DFT results

cubic Li3Bi (space group Fm-3m), -1.5% uniaxial strain along [111] by DFT (PBEsol) → electron effective mass 0.35 m_e
H₂CdGeO₄ (space group Pm), -1% biaxial strain in the (001) plane by PBE+D3(BJ) → electron effective mass 0.27 m_e
Cu₄TiS₄ (space group I-42m), -4.5% biaxial strain in the (001) plane, other dimensions held by DFT (PBEsol) → electron effective mass 0.75 m_e
SrCaTi₂O₆ (space group P4/mmm), on the lattice of SrCaZr2O6 by LDA+U → electron effective mass 0.74 m_e
Ba₂TiSnO₆ (space group P4/mmm), +2% uniaxial strain along [001] by DFT (PBEsol) → electron effective mass 0.39 m_e
zinc aluminate spinel, -1.5% biaxial strain in the (001) plane by DFT (PBE) → electron effective mass 0.34 m_e
KSrVO4 (space group Pnma), -3% biaxial strain in the (100) plane by DFT (PBE) (remark: doubtful) → electron effective mass 4.47 m_e
LiCuCl₂ (space group R-3m), at 3 GPa by DFT (PBE) → electron effective mass 0.39 m_e
GeBiSbTe₄ (space group R-3m), at 2 GPa by rVV10 → electron effective mass 0.09 m_e
NaGe3P3 (space group Pmc21) by DFT (PBE) → electron effective mass 0.42 m_e
GaAl₃O₆ (space group R3), +2% uniaxial strain along [0001] by PBE+D3(BJ) → electron effective mass 0.37 m_e
zirconium(IV) nitride (Zr₃N₄) (space group I-43d) by DFT (PBEsol) → electron effective mass 0.58 m_e
anatase TiO2 (space group I41/amd), +1.2% biaxial strain in the (001) plane by GFN1-xTB (tight binding) (remark: doubtful) → electron effective mass 1.09 m_e [experimental value: unstrained TiO2 (anatase, I41/amd): electron mass = 1 m_e (smallest effective mass, slightly oxygen-deficient)]
yttrium niobate (YNbO₄) (space group P-4m2) by revPBE (remark: doubtful) → electron effective mass 0.63 m_e
Zr₂TiGeO₈ (space group Cm) by r2SCAN meta-GGA → electron effective mass 1.59 m_e
PbY₂Ta₂O₉ (space group I4/mmm), at 4 GPa by vdW-DF-cx → electron effective mass 0.43 m_e